Computed values

We ran GGA-PBEsol on trigonal Hg3Zn3TeSe5 [P31m] and found that its mixing enthalpy with respect to P3m1 HgZnSe2 and P3m1 HgZnTe2 is -1.817 meV atom⁻¹. We ran GGA-PBEsol on monoclinic Hg3Zn3Te4Se2 [Cm] and found that its mixing enthalpy with respect to P3m1 HgZnSe2 and P3m1 HgZnTe2 is 5.224 meV atom⁻¹.